First-principles data

crystal & space group & system & experimental value & method & remark & result \\
\hline
C6H9N3O2 & P21 & - & - & optB88-vdW & - & hole eff. mass (directional harmonic avg.) 3.334 m_e \\
LaInS2 & R-3m & - & - & GGA-PBEsol & - & hole eff. mass (directional harmonic avg.) 0.351 m_e \\
rhombohedral AlGaSe$_2$Te & No. 160 & - & - & r2SCAN+D3(BJ) & doubtful & hole eff. mass (directional harmonic avg.) 0.453 m_e \\
cubic PbTi$_2$SnO$_6$ & No. 225 & - & - & mBJ & - & hole eff. mass (directional harmonic avg.) 0.494 m_e \\
orthorhombic Mg$_8$SeTe$_7$ & No. 42 & +1.5% biaxial strain in the (100) plane & - & WC & - & hole eff. mass (directional harmonic avg.) 0.680 m_e \\
rhombohedral Zn$_2$LaBiO$_6$ & No. 148 & +1.8% shear strain between [11-20] and [1-100] & - & HSE & doubtful & hole eff. mass (directional harmonic avg.) 1.545 m_e \\
orthorhombic GaSeS & No. 53 & - & - & r2SCAN+D3(BJ) & - & hole eff. mass (directional harmonic avg.) 0.649 m_e \\
tetragonal VNbO$_5$ & No. 129 & +1.5% uniaxial strain along [100], other dimensions held & - & rev-vdW-DF2 & - & hole eff. mass (directional harmonic avg.) 2.387 m_e; strain-induced change in total energy 1.490 meV atom⁻¹; uniaxial stress (+ tensile, − compressive) 2.836 GPa \\
Ba2GeS3 & C2/c & - & - & rSCAN & doubtful & hole eff. mass (directional harmonic avg.) 1.753 m_e \\
C4H6N2S2Sn & Pmmn & at 2 GPa & - & r2SCAN+D3(BJ) & doubtful & hole eff. mass (directional harmonic avg.) 2.819 m_e \\
hexagonal cadmium telluride & - & -1.6% biaxial strain in the (10-10) plane & unstrained CdTe (zincblende, F-43m): hole mass = 0.66 m_e & GGA-PBEsol & - & hole eff. mass (directional harmonic avg.) 0.175 m_e; strain-induced change in total energy 3.636 meV atom⁻¹; mean in-plane stress σ$_∥$ (positive = tensile) -1.014 GPa \\
orthorhombic SrBiCuS$_2$Se & No. 63 & on the lattice of SrYCuS2Se & - & GGA-PBEsol & doubtful & hole eff. mass (directional harmonic avg.) 1.099 m_e \\
naphthalene (C$_{10}$H$_8$) & - & - & - & TASK & doubtful & hole eff. mass (directional harmonic avg.) 3.742 m_e \\
tetragonal SrMoS$_4$ & No. 141 & +3% biaxial strain in the (001) plane & - & vdW-DF-cx & - & hole eff. mass (directional harmonic avg.) 2.070 m_e \\
SnCl3Br & Pmn21 & at 2 GPa & - & TASK & - & hole eff. mass (directional harmonic avg.) 1.814 m_e \\
rhombohedral BaLi$_4$As$_2$ & No. 166 & - & - & r²SCAN & - & hole eff. mass (directional harmonic avg.) 0.435 m_e \\
Li3VO4 & P2/c & -3% uniaxial strain along [010], other dimensions held & - & r²SCAN & - & hole eff. mass (directional harmonic avg.) 1.469 m_e; strain-induced change in total energy 5.707 meV atom⁻¹; uniaxial stress (+ tensile, − compressive) -6.854 GPa \\
C6H18N8O6Se2 & P-1 & - & - & r2SCAN+D3(BJ) & doubtful & hole eff. mass (directional harmonic avg.) 8.730 m_e \\
wurtzite cadmium sulphide & - & +0.5% uniaxial strain along [1-100] & unstrained CdS (P63mc): hole mass = 0.8 m_e (density-of-states) & rSCAN & - & hole eff. mass (directional harmonic avg.) 0.424 m_e \\
orthorhombic SnPb$_2$TeO$_4$Br$_2$ & No. 38 & +2.4% biaxial strain in the (100) plane & - & r²SCAN & - & hole eff. mass (directional harmonic avg.) 1.341 m_e; strain-induced change in total energy 6.430 meV atom⁻¹; mean in-plane stress σ$_∥$ (positive = tensile) 1.991 GPa \\
rhombohedral CsNaTlBi & No. 160 & - & - & MGGAC & - & hole eff. mass (directional harmonic avg.) 0.448 m_e \\
tetragonal Li$_2$MgHgF$_6$ & No. 123 & - & - & r2SCAN+D3(BJ) & doubtful & hole eff. mass (directional harmonic avg.) 0.693 m_e \\
monoclinic Sr$_2$ZrPbO$_6$ & No. 12 & - & - & HSE & doubtful & hole eff. mass (directional harmonic avg.) 0.701 m_e \\
hexagonal Cs$_2$WO$_3$ & No. 190 & - & - & r²SCAN & doubtful & hole eff. mass (directional harmonic avg.) 2.272 m_e \\
Sn2H7N3O2 & P-1 & - & - & LDA & doubtful & hole eff. mass (directional harmonic avg.) 1.520 m_e \\
Cu2BiSbS2F4 & Amm2 & - & - & vdW-DF3-opt1 & doubtful & hole eff. mass (directional harmonic avg.) 0.718 m_e \\
tetragonal AuAl$_3$In$_2$Se$_8$ & No. 81 & - & - & GGA-PBEsol & - & hole eff. mass (directional harmonic avg.) 0.836 m_e; median optical transition energy E$_{med}$ 4.448 eV \\
tetragonal Na$_2$SnMoN$_4$ & No. 82 & - & - & GGA-PBEsol & doubtful & hole eff. mass (directional harmonic avg.) 1.964 m_e \\
SiH8 & I-4m2 & at 2 GPa & - & r2SCAN+D3(BJ) & - & hole eff. mass (directional harmonic avg.) 1.785 m_e \\
tetragonal silver thiogallate & - & - & - & TASK & - & hole eff. mass (directional harmonic avg.) 0.649 m_e \\
monoclinic Ag$_2$SbInTe$_4$ & No. 5 & - & - & r²SCAN & doubtful & hole eff. mass (directional harmonic avg.) 0.661 m_e \\
CsLuCdSe3 & Cmcm & on the lattice of CsLuCdTe3 & - & SCAN & doubtful & hole eff. mass (directional harmonic avg.) 1.068 m_e \\